Simulation summary

We ran r2SCAN+rVV10//rev-vdW-DF2 on the reaction between adsorbed Cu(acac)2 and one oxygen adatom on Cu(111) yielding surface-bound Cu(CH3C(O)CHC(CH2)O)(acac) and OH species (acac: acetylacetonate) (remark: this method puts whole depositions too far uphill) and found that its surface reaction energy ΔE, each adsorbate in its own cell is -0.64 eV. We ran optB88-vdW//rev-vdW-DF2 on the reaction Ni(Me-amd)* → Ni* + Me-amd* on Ni(111) (Me-amd: N,N'-dimethylacetamidinate) (remark: this method puts whole depositions too far uphill) and found that its surface reaction energy ΔE, each adsorbate in its own cell is 0.21 eV. We ran optB88-vdW//r2SCAN+rVV10 on the reaction HfCl4 → HfCl3* + Cl* at a full inhibitor layer of thiophene (bound by thiophene → C4H4S*; 2.7 per nm²), less one molecule per cell, on clean W(110) surface (1.48 nm² surface unit cell) (remark: not checked against measurements) and found that its energy of the adsorbed products relative to the separated reactants is -1.86 eV. We ran RPBE//rev-vdW-DF2 on the reaction SiI2N(CH3)2* → N(CH3)2* + SiI2* on Si-terminated TaSi2(10-12) (remark: not checked against measurements) and found that its surface reaction energy ΔE, each adsorbate in its own cell is 0.09 eV. We ran r2SCAN+rVV10//rev-vdW-DF2 on the reaction Hf(N(CH3)2)N* + H* → HfN* + HN(CH3)2* on Hf/N-terminated HfN(100) (remark: this method puts whole depositions too far uphill; the program warned about an electronic state) and found that its surface reaction energy ΔE, each adsorbate in its own cell is 1.40 eV. We ran optB88-vdW//rev-vdW-DF2 on NH2* → NH* + H* on Rh(111) at a NH precoverage of 7.9 nm⁻² (1.01 nm² surface supercell) (remark: not checked against measurements; the layer rearranges into a higher form than its reference, and a lower one may exist) and found that its surface reaction energy ΔE, each adsorbate in its own cell is 0.69 eV. We ran optB88-vdW//r2SCAN+rVV10 on the reaction [C4H9S]* + MoO2Cl2 → Cl* + [C4H9S]MoO2Cl* at a full inhibitor layer of butanethiol (bound by BuSH → C4H9S* + ½ H2; 5.7 per nm²) on clean Ru(0001) surface (1.57 nm² surface unit cell) (remark: not checked against measurements) and found that its energy of the adsorbed products relative to the separated reactants is -0.76 eV. We ran optB88-vdW//rev-vdW-DF2 on the MoI2* + H* → MoI* + HI* step on the (110) surface of Mo (remark: this method puts whole depositions too far uphill; a bond is so stretched that an adsorbate may be little more than its pieces) and found that its surface reaction energy ΔE, each adsorbate in its own cell is 2.36 eV. When NH3* → NH2* + H* on the Al-terminated Al3Ta(110) surface is calculated with RPBE//rev-vdW-DF2 (remark: not checked against measurements), the surface reaction energy ΔE, each adsorbate in its own cell is -0.15 eV. When SiFI2(a) → SiFI(a) + I(a) on NiSi(111)-Ni/Si is calculated with RPBE//rev-vdW-DF2 (remark: not checked against measurements; the surface itself rearranges; an adsorbate has partly split), the surface reaction energy ΔE, each adsorbate in its own cell is -0.65 eV. When the elementary step CH3N* + * → CH3* + N* on C54-TiSi2(111) with Si termination is calculated with optB88-vdW//rev-vdW-DF2 (remark: not checked against measurements), the surface reaction energy ΔE, each adsorbate in its own cell is -0.40 eV. When C2H4* → CH2CH* + H* on the Si-terminated CoSi2(111) surface is calculated with r2SCAN+rVV10//rev-vdW-DF2 (remark: not checked against measurements), the surface reaction energy ΔE, each adsorbate in its own cell is -0.29 eV. We ran optB88-vdW//r2SCAN+rVV10 on the reaction N-H* + IiPr → N* and (IiPr·H)* (IiPr = 1,3-diisopropylimidazol-2-ylidene) on NH2/NH-terminated amorphous Si3N4 (4.3 NH2/nm², 4.3 NH/nm²) (2.33 nm² surface unit cell) (remark: not checked against measurements; its edge-sharing tetrahedra may be unusually reactive; one patch of a glass that a learned potential made; the slab has a lower form) and found that its energy of the adsorbed products relative to the separated reactants is -1.01 eV. When the decomposition of adsorbed Mo(HCl)(NH)Cl4 to adsorbed Mo(NH)Cl4 and HCl over the Mo/N-terminated (001) surface of β-Mo2N is calculated with r2SCAN+rVV10//rev-vdW-DF2 (remark: this method puts whole depositions too far uphill; may include the slab's own magnetism), the surface reaction energy ΔE, each adsorbate in its own cell is -1.27 eV. We ran rev-vdW-DF2 on the reaction C2* → 2 C* on Al-terminated RuAl(100) (remark: not checked against measurements) and found that its surface reaction energy ΔE, each adsorbate in its own cell is 1.13 eV. We ran optB88-vdW//rev-vdW-DF2 on IrO(CH2CHCH2)(ads) → Ir(CH2CHCH2)(ads) + O(ads) on the Ir(211) surface (remark: this method puts whole depositions too far uphill) and found that its surface reaction energy ΔE, each adsorbate in its own cell is -0.74 eV.